Within HSE06, TiAuAl2 (space group No. 123) is found to have a density of states within about 0.2 eV of the Fermi level of 0.354 states/eV per atom, a mean Fermi velocity of 6.400 10⁵ m/s, a shear modulus (Hill average) of 73.05 GPa, a Young's modulus (Hill average) of 185.7 GPa, an elastic constant C11 of 225.3 GPa and an elastic constant C12 of 101.6 GPa.
Sr3As2 (tristrontium diarsenide) (space group No. 164) was studied in PBEsol, where its elastic Debye temperature equals 211.3 K.
ZrGaAl (space group No. 129) was studied in vdW-DF-cx, where its theoretical band gap equals 0.00 eV.
Within PET-OMat-S+D3(BJ) (machine-learned potential), H2ScBr5 (space group No. 1) (remark: without LO-TO splitting) is found to have a top optical phonon of 1312 cm⁻¹.
Within SevenNet-l3i5 (machine-learned potential), Ba3SrCu4Sb4 (space group No. 12) is found to have a shear modulus (Hill average) of 19.57 GPa, a Young's modulus (Hill average) of 50.87 GPa, a highest zone-centre vibration of the computed cell of 140.3 cm⁻¹, an energy of mixing from BaCuSb and SrCuSb in the P63/mmc structure of 1.159 meV/atom, a Poisson's ratio (Hill average) of 0.300 and a longitudinal speed of sound in a polycrystal of 3.388 km/s.
CaPdNiP2 (space group No. 119) ([001] axis strained uniaxially by +2.4%) was studied in PBEsol (remark: without LO-TO splitting), where its top optical phonon equals 387 cm⁻¹.
wurtzite aluminum monophosphide (space group No. 186) ((0001) plane strained biaxially by +1.6%, remaining dimensions unchanged) was studied in PBEsol, where its energy relative to the unstrained cell equals 6.692 meV/atom and its mean in-plane stress, positive in tension equals 3.194 GPa.
Within r2SCAN+D3(BJ), KSrMg4 (space group No. 216) (remark: doubtful: it includes the strain energy of another functional's geometry) is found to have an energy of formation of 0.05 eV per atom.